Computed values

| compound | symmetry | case | method | result | expt. |
|---|---|---|---|---|---|
| CsCl-type MnPd | - | - | optB88-vdW | density of states N(E) averaged over approximately EF ± 0.4 eV 0.671 states/eV per atom; highest spin magnetic moment among all atomic sites 3.827 μ_B | MnPd (CuAuI type, P4/mmm): ordered moment 4.4 μB (for Mn, 298 K, neutron diffraction) |
| cubic NiSn₂ | No. 225 | neutral Hᵢ defect, 24-atom simulation cell | optB88-vdW | density of states N(E) averaged over approximately EF ± 0.4 eV 0.445 states/eV per atom | - |
| CaY2Rh9 | C2/m | - | hybrid DFT (HSE06) | density of states N(E) averaged over approximately EF ± 0.4 eV 0.632 states/eV per atom | - |
| trigonal Hf₂Ta₂SSe₇ | No. 156 | Nb(Ta) defect (next to 3 S and 3 Se), 1-in-6 replacement | r²SCAN+D3(BJ) | density of states N(E) averaged over approximately EF ± 0.4 eV 0.349 states/eV per atom | - |